Calculated properties

compound	space group	case	functional	remark	result
bare Ni(111)	-	O atom (in CO; bonded to C) of reacted Mo(CO)6 (split into C5MoO5 (on Ni) and CO (on Ni)), coverage 1.20 per nm²	PBEsol ΔSCF on r2SCAN+rVV10 geometries	not checked against measurements; other products may be lower	O 1s XPS chemical shift (work function of the adsorbate-free surface added) from O bound to C in gas-phase molybdenum hexacarbonyl -3.66 eV
gaseous Mo(cod)	-	name: (1,5-cyclooctadiene)molybdenum	binary-encounter-Bethe (BEB) theory on G0W0 levels//ωB97X-D3(BJ)	not checked against measurements	maximum total ionisation cross section by electron impact 31.8 Å²; incident electron energy at maximum ionization cross section 66 eV
fifth intermediate in the aqueous cleavage of the Si-N bond of SiF3-N(SiH3)2 (a cluster model of silicon nitride) by H3PO4	-	2 further explicit waters, etchant at 1 mol/L, associative path; at this point: adduct	ωB97M-V/SMD//B3LYP-D4	-	Si-N Wiberg bond order (bond to the leaving group) 0.46; q_IAO(central Si) 1.92 e; leaving N atom charge (IAO) -1.08 e
adsorbate-free (0001) surface of the α polymorph of Al₂O₃	-	band of the Al-O stretch of O bonded to three Al and Hf (mixed with the Hf-O stretch of O bonded to Al and Hf; symmetric Hf-O stretch of O bonded to three Al and Hf; one mode per cell) at the reacting site after the step HfCl3* → HfCl2* + Cl* (earlier: HfCl4 dissociates at its bond to Cl), 1.4 nm² cell	PBEsol	not checked against measurements; other bonds also changed, which the equation doesn't show; the product may have lower forms	integrated IR absorption intensity per cell, polarised along the surface normal 15 km/mol
non-crystalline In–Ga–Zn oxide with [In]:[Ga]:[Zn] = 2:1:2	-	O atom (bonded to 1 In, 1 Ga and 2 Zn; 2.61 Å from the defect) at an O vacancy holding one H (charge -1; as H on metal; the missing O was bonded to 2 In and 2 Zn; nearest metals In at 2.0 Å, Zn at 2.0 Å, In at 2.1 Å, Zn at 2.3 Å and Ga at 3.4 Å)	r2SCAN	such values missed their lab check; a learned potential made the glass; it may ionize in a larger cell; metals trap two of the electrons, and in HSE06 such forms are almost never as stable as charge +1	¹⁷O NMR quadrupolar coupling parameter C_Q -2.99 MHz; asymmetry parameter of the nuclear quadrupole interaction 0.57
non-crystalline In–Ga–Zn oxide with [In]:[Ga]:[Zn] = 10:1:1	-	In atom (bonded to 5 O; 3.15 Å from the defect) at an O vacancy holding two H (charge 0; as two H on metals; the missing O was bonded to 2 In and 1 Ga; nearest metals In at 1.8 Å, In at 2.1 Å, Ga at 2.9 Å, In at 3.2 Å and In at 3.5 Å)	HSE06 on r2SCAN geometries	such values missed their lab check, which had only other elements; a learned potential made the glass	¹¹⁵In quadrupole coupling C_Q (eQV_zz/h) -263 MHz
β-silicon nitride	-	pair made of magnesium at the silicon position and titanium at the silicon position (Mg_Si–Ti_Si), net spin 0 μB at charge 0 and 1 μB at charge -1, in a metastable form at charge -1	HISS	such values missed their lab check	vertical emission energy for radiative electron capture at charge state 0 1.85 eV; vertical photoionisation energy for hole release from charge state 0 4.77 eV
SiH₃N(CH₃)₂ on Si-terminated tetragonal MoSi₂(112) with 14.5 preadsorbed F atoms per nm²	-	1.24 nm² cell	rev-vdW-DF2	the surface itself rearranges; the layer has a lower arrangement that the search missed; may include a further rebuilding of the surface	nearest surface Si distance from adsorbate H 1.79 angstrom; d_C–N of the adsorbed species 1.46 angstrom; d_N–Si of the adsorbed species 1.69 angstrom; max. Si-H bond length (adsorbate) 1.67 angstrom
amorphous In-Ga-O with In:Ga = 1:2	-	O atom (bonded to 1 In and 2 Ga at 1.90 to 2.09 Å), defect-free, quenched sample 4	HSE06 on r2SCAN geometries	such values missed their lab check; a learned potential made the glass	¹⁷O NMR quadrupolar coupling parameter C_Q 5.43 MHz
bare Ta(110) slab	-	Ta atom (in Cl3Ta; bonded to 3 Cl, and to 4 Ta of the surface) of reacted TaCl5 (split into Cl3Ta (on Ta) and 2 × Cl (on Ta)), coverage 0.81 per nm²	PBEsol ΔSCF on r2SCAN+rVV10 geometries	its lab check passed, but had no case like this; other products may be lower; less sure for a transition metal in a compound	Ta 4f7/2 core-level binding energy relative to E_F (calibrated against one experimental peak) 22.82 eV; ΔE_B(Ta 4f7/2) relative to the substrate line 1.25 eV
the transition state of the gas-phase abstraction Nb(CH3)3Cl2 + OH → Nb(CH2)(CH3)2Cl2 + H2O	-	doublet path	ωB97X-D3(BJ)	-	d(C–H) of the breaking bond 1.20 angstrom; Mayer bond order of the breaking C–H bond 0.68; d(O–H) of the forming bond 1.37 angstrom; Mayer bond order of the incipient O···H bond 0.32
Ir(acac)3* decomposition to Ir(acac)2* and acac* over Ir(100)	-	acac: acetylacetonate	RPBE//rev-vdW-DF2	DFT didn't follow the whole path	apparent activation energy relative to the gas-phase reactant 2.27 eV
non-crystalline In–Ga–Zn oxide with [In]:[Ga]:[Zn] = 1:3:2	-	In atom (neighbours O at 2.03, 2.15, 2.24, 2.35 and 2.53 Å; H at 1.88 Å; nearest metal Zn at 3.10 Å; 1.86 Å from the defect) at an O vacancy holding one H (charge +1; as H on metal; the missing O was bonded to 2 In and 1 Ga; nearest metals In at 1.9 Å, In at 2.1 Å, Ga at 2.8 Å, Zn at 3.3 Å and Ga at 3.4 Å)	LAK on r2SCAN geometries	such values missed their lab check, which had only other elements; a learned potential made the glass	¹¹⁵In quadrupole coupling C_Q (eQV_zz/h) -266 MHz; asymmetry parameter of the nuclear quadrupole interaction 0.42
amorphous Ga-Zn-O with Ga:Zn = 2:1	-	12 non-hydroxyl O atoms (those within 4 Å of the defect) at interstitial H (charge -1; as a hydroxyl; nearest metals Ga at 2.4 Å, Zn at 2.7 Å, Ga at 2.8 Å, Ga at 3.0 Å and Ga at 3.0 Å)	r2SCAN	not checked against measurements; a learned potential made the glass; metals trap two of the electrons; without the cell's charged background, about 0.2 eV higher per unit of positive charge	average initial-state O 1s BE shift vs. the same atoms in the defect-free cell -0.12 eV
gaseous ZnBr2	-	name: zinc dibromide	r2SCAN-D4//ωB97X-D3(BJ)	not checked against measurements; this method's vertical and adiabatic electronic energies are in an impossible order, so at least one is poor	adiabatic ionization energy (AIE) 10.38 eV
gas-phase dissociation ScH(iPr)2⁻ (rearranged) → Sc(iPr)2⁻ (rearranged) + H	-	-	ωB97M-V//ωB97X-D3(BJ)	not checked against measurements	energy change on dissociation at 0 K 2.94 eV
adsorbate-free Ru(0001) surface	-	ordered monolayer of the phosphonic acid C18H39O3P (R-PO(OH)2 → RPO3* + H2, R = octadecyl), 3.97 molecules per nm², 1 per cell	optB88-vdW on rev-vdW-DF2 geometries	not checked against measurements	ΔE_rxn per molecule (vs uncoated surface + gas, negative if favourable) -4.10 eV
amorphous Si₅₂N₅₆H₁₆ (a model of Si-rich SiN:H at 13 at.% H concentration)	-	reaction Si-H + H2 → Si-H + H2 of one molecule with one Si-H bond, at one 1.5 Å bond picked for a low transition state, with the attacked Si bonded to 1 H, 1 N and 2 Si, and the leaving H to 1 Si	r2SCAN+rVV10	the glass is a bond-switching model; a higher saddle may lie on the way	change in zero-point energy from the isolated gas molecule and empty glass to the transition state 0.07 eV
nitrogen on the oxygen site near the interface of SiO₂ on polar-face GaN	-	2.6 Å into the amorphous SiO2 from interface 2, the N face, (000-1), of GaN against SiO2, at a site bonded to 2 Si	r2SCAN	one site in one model; includes a wider rearrangement of the stack; not converged with the cell's size; the same calculation in HSE06 missed its lab check	thermodynamic charge-state transition energy (+2/+1) from the valence band top of GaN 0.05 eV
amorphous Ga-Zn-O with Ga:Zn = 1:5	-	O atom (neighbours Zn at 1.95 Å (which has 4 O), Zn at 1.96 Å (4 O), Zn at 2.00 Å (4 O), Ga at 2.11 Å (5 O)), defect-free, quenched sample 3, 1 eV broadening, energy scale calibrated to ZnO's measured peak	r2SCAN with half a core hole	such values missed their lab check; a learned potential made the glass	oxygen K-edge photoabsorption onset (defined by σ reaching 0.25 Mb) 532.10 eV; O K-edge XAS intensity-weighted average energy (IWAE, 528–548 eV) 538.91 eV; oxygen K-edge absorption peak energy (1st of 2 peaks) 534.4 eV; O K-edge photoabsorption peak location (no. 2 of 2) 544.4 eV
V_O–N complex near the a-HfO₂/a-SiO₂ interface	-	0.8 Å into the amorphous SiO2 from interface 1	r2SCAN	one site in one model; the same calculation in HSE06 missed its lab check	0/-1 CTL referenced to the VBM of amorphous HfO₂ 1.04 eV
monoclinic hafnium oxide	P2₁/c	pair made of tungsten at the hafnium position and a vacant hafnium site (W_Hf–Va_Hf), net spin 0 μB at charge 0 and 1 μB at charge -1	r2SCAN	one charge is never the lowest (negative U); the host also self-traps holes; such energies were too low in their lab check	vertical photoionisation energy for hole release from charge state 0 3.89 eV
titanium trialuminide (Al₃Ti)	I4/mmm	antisite mixing between the sublattices, D022 structure, long-range order parameter 0.89, where 1 is ordered and 0 random, begun with parallel moments	PBEsol	relaxed without spin	approximate percentage of the projected density of states at E_F on Ti atoms 88 %; approximate percentage of the projected density of states at E_F on Al atoms 12 %
Ta(NtBu)(NEt2)3 adsorbed on Si(100)-(2×1), with one F on each dimer atom	-	coverage 0.42 per nm², intact	rev-vdW-DF2//r2SCAN+rVV10	not checked against measurements; at best metastable, as a reacted form is lower in r2SCAN+rVV10	E_ad (negative values indicate attraction to the surface) -0.80 eV
the aqueous oxidation of the Al-N bond of Al(OH)2(H2O)-NH2 (a cluster model of AlN) by Br2	-	3 further explicit waters, etchant at 1 mol/L, multistep oxidation	ωB97M-V/SMD//B3LYP-D4	this method missed its lab check; the metal has fewer neighbors than in many solids, so may react far more easily than its film; the metal may hold too few waters; ωB97M-V's barriers on metals are below measured ones	gas-phase electronic energy component of the Gibbs free energy of activation at 25 °C -65.2 kJ mol⁻¹; solvation part of ΔG_act (continuum model, T = 25 °C) 100.3 kJ mol⁻¹; zero-point component ΔE_ZPE of the Gibbs activation energy at 25 °C 4.5 kJ mol⁻¹; thermal enthalpy term ΔH‡_therm of the Gibbs energy of activation at 25 °C -5.2 kJ mol⁻¹; entropic contribution (−TΔS‡) to the Gibbs free energy of activation at 25 °C 64.9 kJ mol⁻¹
AlH(CH₃)₂* → Al(CH₃)₂* + H* step on RuAl(100) with Al termination and 2.5 EtCp per nm² preadsorbed	-	1.61 nm² cell	r2SCAN+rVV10//rev-vdW-DF2	the same calculation in rev-vdW-DF2 missed its lab check on clean surfaces' barriers; the layer rearranges into a higher form than its reference, and a lower one may exist; an adsorbed state may be short-lived; the search may have missed a lower arrangement of the layer	E_a,rev (from separately adsorbed products) 0.28 eV
non-crystalline In–Ga–Zn oxide with [In]:[Ga]:[Zn] = 5:1:3	-	O atom (neighbours Zn at 1.98 Å (which has 5 O), In at 2.13 Å (6 O), In at 2.20 Å (4 O), In at 2.23 Å (6 O); 3.9 Å from the defect) at an O vacancy holding one H (charge -1; as H on metal; the missing O was bonded to 4 In; nearest metals In at 1.8 Å, In at 1.9 Å, In at 2.1 Å, In at 2.8 Å and Ga at 3.7 Å)	LAK on r2SCAN geometries	such values missed their lab check; a learned potential made the glass; it may ionize in a larger cell; metals trap two of the electrons, and in HSE06 such forms are almost never as stable as charge +1; the sign means little, as η is near 1	¹⁷O NMR quadrupolar coupling parameter C_Q 2.95 MHz; asymmetry parameter of the nuclear quadrupole interaction 0.98
aluminum nitride (AlN)	-	pair made of sulfur at the nitrogen position and zirconium at the aluminum position (S_N–Zr_Al), charge +1, spin 1/2, about Cs symmetry, nucleus: Zr with 4 N at 2.04 to 2.42 Å and 1 S at 2.44 Å, part of the defect and with the most spin	HSE06	-	atomic spin population (Voronoi partitioning) 0.581 electrons; integrated s spin density inside the atomic PAW sphere 0.038 electrons; local p-channel spin population (PAW-sphere projection) -0.002 electrons; atomic d spin population ρ_d (PAW sphere) 0.394 electrons; atomic f spin population ρ_f (PAW sphere) 0.001 electrons
amorphous In-Ga oxide (In:Ga = 1:5)	-	Ga atom (bonded to 5 O; 3.38 Å from the defect) at interstitial H (charge -1; as H on metal; nearest metals Ga at 1.6 Å, Ga at 2.1 Å, In at 2.9 Å, Ga at 3.0 Å and Ga at 3.0 Å)	LAK on r2SCAN geometries	such values missed their lab check; a learned potential made the glass; usually not the lowest form at this charge	nuclear quadrupole coupling constant C_Q of ⁷¹Ga -21.8 MHz
formation of GeH₄ and GeF(OH)₃ from H₂O and GeF(OH)₂(GeH₃) in aqueous solution	-	undissociated molecules at 1 mol/L in pure water, no explicit solvent	r2SCAN-D4/SMD//B3LYP-D4	checked against only a few measurements	Δ_rG(25 °C) -2.2 kJ mol⁻¹
vacancy-compensated Sc-doped Pca2₁ ZrO₂, Sc on 12.5% of cation sites and vacancies on 3.12% of O sites	-	(001) film at 0% biaxial strain, one quasi-random Zr28Sc4O62 cell, uniform polarization reversal with oxygen crossing the cation planes, through Pbcm	r2SCAN+rVV10	this method missed its lab check; real films switch at far lower fields	forward intrinsic coercive field (maximum-slope estimate from the switching path) 17.6 MV/cm; intrinsic switching field from the maximum slope of the energy path, backward 17.4 MV/cm
hydroxylated ZrO₂(1̄11) of the monoclinic phase, with 2.3 terminal and 2.3 bridging OH groups and 2.3 H₂O per nm²	-	reaction O-H* + AlCl3 → O-AlCl2* + HCl (first ligand exchange), 1.33 nm² cell	RPBE//r2SCAN+rVV10	not checked against measurements; includes a rearrangement of the surface	E_ads before reaction (negative = bound) -1.63 eV